With r2SCAN on HSE06 geometries, we obtain for the (Al_C–Mg_C) defect complex in C (carbon) (Fd-3m) (charge +1, spin 1, about C3v symmetry, nucleus: C with 3 C at 1.49 to 1.51 Å and 1 Mg at 1.99 Å, with the most spin, mean of 3 alike) (remark: in a test radical the isotropic part was over 25% off the all-electron value) a ¹³C isotropic hyperfine parameter a_iso of 58.5 MHz and a ¹³C anisotropic hyperfine parameter b (A∥ = a + 2b) of 25.0 MHz.
With r2SCAN on HSE06 geometries, we obtain for the (B_C–B_C) defect complex in zinc blende silicon carbide (3C polytype, charge +1, spin 1/2, about Cs symmetry, nucleus: C with 4 Si at 1.84 to 1.91 Å, 3.14 Å from the atom with the most spin) (remark: probably depends on the cell's size; in a test radical the isotropic part was over 25% off the all-electron value) a ¹³C isotropic hyperfine parameter a_iso of 6.59 MHz and a ¹³C anisotropic hyperfine parameter b (A∥ = a + 2b) of 4.34 MHz.